DFT results

With r²SCAN+rVV10, we obtain for CdCl2·H2O [Cmcm, #63] an electron density of states mass of 0.40 m_e, an effective density of conduction states at 300 K of 6.4e+18 per cm³, a distance to the next conduction band of 1.60 eV, a hole mass of 2.3 m_e, a hole density of states mass of 3.9 m_e and an effective density of valence states at 300 K of 1.9e+20 per cm³.

With r2SCAN, we obtain for CuGa2O(SeO3)3 [Pmna] an electron density of states mass of 9.0 m_e, an effective density of conduction states at 300 K of 6.8e+20 per cm³, a distance to the next conduction band of its spin of 0.05 eV, a hole mass of 4.4 m_e, a hole density of states mass of 6.2 m_e and an effective density of valence states at 300 K of 3.8e+20 per cm³.

With r²SCAN+U, we obtain for ZnFe2O4 [R3m] an electron density of states mass of 3.0 m_e, an effective density of conduction states at 300 K of 1.3e+20 per cm³, a distance to the next conduction band of its spin of 0.00 eV, a distance to the conduction bottom of the other spin of 0.41 eV, a hole mass of 4.2 m_e and a hole density of states mass of 2.1 m_e.

Calculations on BaC2K2O6 [R-3m, #166] with r2SCAN yield an electron density of states mass of 0.76 m_e, an effective density of conduction states at 300 K of 1.7e+19 per cm³, a distance to the next conduction band of 1.81 eV, a hole mass of 3.1 m_e, a hole density of states mass of 4.2 m_e and an effective density of valence states at 300 K of 2.2e+20 per cm³.

Calculations on potassium germanyl phosphate [Pna2_1, #33] with r2SCAN yield an electron density of states mass of 0.48 m_e, an effective density of conduction states at 300 K of 8.4e+18 per cm³, a distance to the next conduction band of 0.63 eV, a hole mass of 5.9 m_e, a hole density of states mass of 9.9 m_e and an effective density of valence states at 300 K of 7.8e+20 per cm³.

Calculations on Mn3O8Pt [R-3m, #166] with r²SCAN+U+rVV10 yield an electron density of states mass of 2.4 m_e, an effective density of conduction states at 300 K of 9.5e+19 per cm³, a distance to the next conduction band of its spin of 0.17 eV, a distance to the conduction bottom of the other spin of 0.78 eV, a hole mass of 2.5 m_e and a hole density of states mass of 3.9 m_e.

Calculations on Cu3RbS2 [C2/m, #12] with r2SCAN yield an electron density of states mass of 0.29 m_e, an effective density of conduction states at 300 K of 3.9e+18 per cm³, a distance to the next conduction band of 0.64 eV, a hole mass of 0.85 m_e, a hole density of states mass of 2.8 m_e and an effective density of valence states at 300 K of 1.2e+20 per cm³.

Calculations on CuMnO4V [Cmcm, #63] with r²SCAN+U yield an electron density of states mass of 10 m_e, an effective density of conduction states at 300 K of 8e+20 per cm³, a distance to the next conduction band of its spin of 0.00 eV, a hole mass of 2.3 m_e, a hole density of states mass of 4.1 m_e and an effective density of valence states at 300 K of 2.1e+20 per cm³.

With r²SCAN+rVV10, we obtain for HoSe6Tb2Tl3 [C2/m, #12] an electron density of states mass of 3.4 m_e, an effective density of conduction states at 300 K of 1.6e+20 per cm³, a distance to the next conduction band of 0.07 eV, a hole mass of 0.28 m_e, a hole density of states mass of 0.30 m_e and an effective density of valence states at 300 K of 4.2e+18 per cm³.

With r2SCAN, we obtain for Ca2Cs2F7Tl [I4/mmm, #139] an electron density of states mass of 2.6 m_e, an effective density of conduction states at 300 K of 1.1e+20 per cm³, a distance to the next conduction band of 0.99 eV, a hole mass of 2.5 m_e, a hole density of states mass of 5.1 m_e and an effective density of valence states at 300 K of 2.9e+20 per cm³.

With r2SCAN, we obtain for Cs4O13U2V2 [Pmmn, #59] an electron density of states mass of 23 m_e, an effective density of conduction states at 300 K of 2.7e+21 per cm³, a distance to the next conduction band of 0.00 eV, a hole mass of 4.4 m_e, a hole density of states mass of 4.0 m_e and an effective density of valence states at 300 K of 2e+20 per cm³.

With r2SCAN, we obtain for lanthanum phosphate [I4_1/amd, #141] an electron density of states mass of 11 m_e, an effective density of conduction states at 300 K of 8.5e+20 per cm³, a distance to the next conduction band of 0.00 eV, a hole mass of 3.7 m_e, a hole density of states mass of 5.8 m_e and an effective density of valence states at 300 K of 3.5e+20 per cm³.

With r²SCAN+rVV10, we obtain for C14H14O4 [P21] an electron density of states mass of 12 m_e, an effective density of conduction states at 300 K of 1.1e+21 per cm³, a distance to the next conduction band of 0.00 eV, a hole mass of 3.3 m_e, a hole density of states mass of 4.5 m_e and an effective density of valence states at 300 K of 2.4e+20 per cm³.

Calculations on CsLiZrSe3 [P21/m] with r²SCAN+rVV10 yield an electron density of states mass of 2.4 m_e, an effective density of conduction states at 300 K of 9.1e+19 per cm³, a distance to the next conduction band of 0.22 eV, a hole mass of 0.98 m_e, a hole density of states mass of 2.7 m_e and an effective density of valence states at 300 K of 1.1e+20 per cm³.

With r²SCAN+rVV10, we obtain for C12H10N2O3 [P-1, #2] an electron density of states mass of 10 m_e, an effective density of conduction states at 300 K of 8e+20 per cm³, a distance to the next conduction band of 0.05 eV, a hole mass of 3.6 m_e, a hole density of states mass of 3.8 m_e and an effective density of valence states at 300 K of 1.9e+20 per cm³.

With r²SCAN+rVV10, we obtain for SbCl3F2 [I-4] an electron density of states mass of 0.75 m_e, an effective density of conduction states at 300 K of 1.6e+19 per cm³, a distance to the next conduction band of 0.93 eV, a hole mass of 48 m_e, a hole density of states mass of 12 m_e and an effective density of valence states at 300 K of 1e+21 per cm³.